Calculated properties

r²SCAN gives K4PbF6 [R-3c] a mean atomic volume of 19.3 Å^3/atom.
r²SCAN+rVV10 gives O₄SSc₄Se [P6̄m2, No. 187] a net magnetic moment μ of 0.00 μB/atom.
r²SCAN+rVV10 predicts that HfOS (hafnium oxysulfide) [P2₁3, No. 198] has a mean atomic volume of 15.1 Å^3/atom.
r²SCAN gives Ca₂IO₄P [Pbcm, No. 57] (gap: G0W0, wavelength: 589, thickness: 500) a theoretical Kane energy at the minimum direct band gap of 0.01 eV.